Simulation summary

Calculations on Mg4TeS3 [Amm2] with SOGGA yield a directionally averaged hole effective mass (harmonic mean) of 0.540 m₀ and a frequency of the highest optical mode at Γ in the computed cell of 359.5 cm⁻¹. Calculations on Rh substituting for Mg in MgC2 [P42/mnm] (1 in 16) with r2SCAN+rVV10 yield a total spin magnetic moment of the cell of 1 Bohr magnetons and a highest spin moment of any atom of 0.702 Bohr magnetons. Calculations on a neutral Cs vacancy (16-fold site) in CsIn3 [F222] (24-atom cell, In-rich) with r2SCAN yield a formation energy of 0.18 eV. Calculations on a neutral Au vacancy (V_Au) (site 3 of 3) in Mg2Sc2Au3Zn intermetallic [P-4m2] (32-site supercell) with r2SCAN yield a mean outward relaxation of the nearest neighbours around the defect of -0.024 Å and a maximum host-atom displacement of 0.035 Å. Calculations on a neutral B vacancy in InBPAs [Pmm2] (32-atom cell, from the pure elements) with r2SCAN yield a formation energy of 0.14 eV. Calculations on a (11-20) slab of CoCuAl3 intermetallic [R3m] (thickness t = 5.5 Å) with HSE06 yield a density of states within about 0.2 eV of the Fermi energy of 0.266 states/eV per atom, a spin polarization near E_F of 5.20 % and a highest spin moment of any atom of 1.947 Bohr magnetons. Calculations on a neutral N vacancy (V_N) (next to 1 P) in Ni2La3N3P2 [I4/mmm] (50-site supercell) with PBEsol yield a density of states within about 0.4 eV of the Fermi energy of 0.305 states/eV per atom. With PBEsol, we obtain for a neutral Sr interstitial (Sr_i) in barium strontium bromide Ba2SrBr6 [P31m] (27-site supercell) a calculated widest gap in the density of states around E_F of 3.482 eV. With r2SCAN, we obtain for a (11-20) slab of Ti3WRu4 intermetallic [R-3m] (thickness t = 8.6 Å) a γ_surf of 2.42 J m-2. Calculations on a neutral P-on-Al antisite (P_Al) in AlGa3N2P2 [Amm2] (32-site supercell) with r2SCAN+rVV10+SOC yield a calculated widest gap in the density of states around E_F of 0.323 eV and a calculated E_gap (HOMO-LUMO) of 0.323 eV. Calculations on a (100) slab of indium gallium aluminum phosphide InGa3Al2P6 [C2] (thickness t = 11.7 Å) with HSE06 yield a calculated smallest valence-to-conduction band gap at the same k-point of 1.871 eV. Calculations on a (10-10)-oriented slab of TiTaAl intermetallic (ca. 8 Å thick) with mBEEF yield a WF of 4.06 eV. With r2SCAN, we obtain for a (100) slab of rubidium gadolinium telluride RbGdTe4 [P4/nbm] (thickness t = 6.8 Å) an electron affinity of 3.88 eV. With PBEsol, we obtain for a Nb-for-Ga substitution (Nb_Ga) in L12 GaFe3 [Pm-3m] (site fraction 1/8) a density of states within about 0.4 eV of the Fermi energy of 0.777 states/eV per atom, a spin polarization near E_F of -30.18 %, a total spin magnetic moment of the cell of 52.53 Bohr magnetons and a highest spin moment of any atom of 2.280 Bohr magnetons. Calculations on Ru2Co3Ni9Zn2 intermetallic [Fmm2] with PBEsol yield a formation energy from the elements of 0.00 eV atom⁻¹. Calculations on the (100) surface of Hf3ZnGa3 [C2/m] (9.5 Å film) with HSE06 (remark: doubtful: it includes the strain energy of another functional's geometry) yield a γ_surf of 1.85 J m-2. With AM05, we obtain for Zr6In4AlGa intermetallic [I4/mmm] a density of states within about 0.4 eV of the Fermi energy of 0.706 states/eV per atom. With rSCAN, we obtain for a (110) slab of Sn2Pb3Se2Te3 [C2/m] (thickness t = 8.3 Å) a calculated smallest valence-to-conduction band gap at the same k-point of 0.952 eV. With HSE12s, we obtain for a (110) slab of Co4CuAl5 intermetallic [P4/mmm] (thickness t = 8.0 Å) a WF of 4.62 eV. With HSE06, we obtain for a neutral O vacancy (V_O) (4-fold site) in iron bismuth oxide FeBiO4 [Cmmm] (24-site supercell) a density of states within about 0.4 eV of the Fermi energy of 0.019 states/eV per atom and a highest spin moment of any atom of 4.181 Bohr magnetons. With evGW0@r2SCAN, we obtain for Sn2Mg2PAs3 [C2] a calculated widest gap in the density of states around E_F of 1.447 eV and a calculated E_gap (HOMO-LUMO) of 1.447 eV. Calculations on Ni5Ag3 [Cmmm] with N12 yield a magnetic moment per atom of 0.21 μB per atom. Calculations on a neutral Mo vacancy in MoSn2 [I4/mcm] (24-atom cell) with r2SCAN yield a mean outward relaxation of the nearest neighbours around the defect of -0.004 Å and a maximum host-atom displacement of 0.105 Å. Calculations on a (100) slab of zirconium vanadium silicide Zr2VSi2 [P4/mbm] (thickness t = 13.3 Å) with SOGGA (remark: doubtful: it includes the strain energy of another functional's geometry) yield a γ_surf of 2.79 J m-2.